First-principles data

Compound; Symmetry; System; Method; Remark; Calculated E_g [eV]; expt.
TaSi6C5Ge2; R3m; -; rev-vdW-DF2; -; 0.0; -
Al3As2GaPSb; Amm2; -; HSE06@PBE; -; 1.3; -
BaO6Sc2Ti; R32; under an applied pressure of 5 GPa; DFT (PBE); -; 2.1; -
Ag2CaGeO4; I-42m; +1.6% uniaxial strain parallel to [100]; PBE0@PBE; -; 2.7; -
ordered Ga0.5Al0.5N; P3m1; -; HSEsol; -; 4.1; -
AgAuPt2; C2/m; [100]–[010] shear strain: +3.38%; DFT (PBEsol); -; 0.0; -
khatyrkite (Al2Cu); -; +3% biaxial strain parallel to (001), zero out-of-plane strain; optB86b-vdW; -; 0.0; unstrained Al2Cu (Al2Cu type, I4/mcm): band gap = 0 eV (a metal, no gap)
HfO8SnZr2; I-4; -; DFT-LDA; -; 3.7; -
rock-salt zinc monosulfide; -; -; hybrid DFT (HSE06); -; 0.7; ZnS (zinc blende, F-43m): band gap = 3.7 eV
BiNiSc; F-43m; keeping the YNiBi lattice; DFT (r2SCAN); -; 0.2; -
W2SSe3; -; sheet, +3% uniaxial strain in its plane, at right angles to a shortest lattice vector; DFT (PBEsol); -; 1.4; -
PbS3Zr; Pnma; ε_biax = -3.6% in the (010) plane; hybrid DFT (HSE06); -; 2.0; -
ordered W0.5Mo0.5O3; Pmm2; ε_biax = +1.5% in the (010) plane; hybrid DFT (HSE06); -; 1.2; -
In2N5Sc2Y; R-3m; +1% uniaxial strain parallel to [1-100]; PW91; doubtful: the k-points may have missed a band edge, or a crossing of bands; 1.3; -
Ba2HfO6Zr; P4/mmm; initial space group P4mm; HSE06@PBE; -; 5.1; -
thortveitite-type Cd2As2O7; C2/m; -; DFT (r2SCAN); -; 2.3; -
As3Cd4K; R-3m; -; rVV10; -; 0.0; -
Al3As6Ga2In; Cm; -; HSE06@PBE; -; 1.4; -
GeSiTi; F222; [100] axis strained by +3%, remaining dimensions unchanged; DFT (PBEsol); -; 0.0; -
GeMg2N4Sn; Pc; -1% uniaxial strain parallel to [001]; HSE06@PBE; -; 3.0; -
Sn7Ge2Si7; P3m1; at 3 GPa; DFT (r2SCAN); -; 0.0; -
Ta4CN2; I4/mmm; -; PW91; -; 0.0; -
Mo3S8Ta; P-6m2; ε_biax = +4.5% in the (0001) plane; DFT (PBEsol); -; 0.0; -
BiIn3O6; R3; ε_biax = -1% in the (11-20) plane; RPBE; -; 1.9; -